{"formula": "Sc2IrCo(110) surface", "sg": "Fm-3m", "case": "11.1 Å film", "xc": "optB88-vdW", "magnetic moment [μB/atom]": 0.08}
{"formula": "Fe (elemental iron)", "sg": "P6/mmm", "case": "(11-20) facet, 7.6 Å film", "xc": "PBEsol", "remark": "doubtful", "magnetic moment [μB/atom]": 0.35}